First-principles data

The reaction O-HfCl3* + HCOOH → O-HfCl2(O2CH)* + HCl (co-reactant's ligand exchange; following O-H* + HfCl4 → O-HfCl3* + HCl; the grafted Hf is bonded to one O and one OH of the surface) on OH-terminated α-cristobalite SiO2(101), 4.9 single SiOH/nm² (1.63 nm² surface cell) was studied in rev-vdW-DF2//r2SCAN+rVV10 (remark: r2SCAN+rVV10 missed its lab check on barriers; the saddle may be that of another motion), where its transition-state energy relative to the adsorbed state equals 0.84 eV, its relative energy of the transition state (zero = separated reactants) equals -0.11 eV, its reverse reaction barrier relative to the adsorbed product state equals 0.04 eV and its effective energy barrier including the desorption step (largest climb from any state to any later state) equals 1.00 eV.

Within r2SCAN+rVV10, the reaction Si-H* + PH3 → Si-PH2* + H2 on Si(100)-2×1:H, with a single H on every dimer atom (1.18 nm² supercell) (remark: this method missed its lab check on barriers) is found to have a ΔE‡ (from the adsorbed state) of 2.12 eV and a ΔETS (vs. separated reactants) of 1.92 eV.

Within HSE06-D3(BJ)//r2SCAN+rVV10, the reaction GeCl4(g) → GeCl3* + Cl* (dissociative adsorption; GeCl3 goes to the Si atom and Cl to the Ge atom) at neighbouring atoms of two dimers in one row (bare Si and bare Ge) on otherwise H-covered Si(001)-2×1 (2.36 nm² cell) (remark: r2SCAN+rVV10 missed its lab check on barriers; a lower path may exist) is found to have a transition-state energy relative to the adsorbed state of 0.23 eV, a relative energy of the transition state (zero = separated reactants) of -0.32 eV, a reverse barrier height Eb,rev of 2.77 eV and an overall activation energy, largest rise from any state to a later one of 0.23 eV.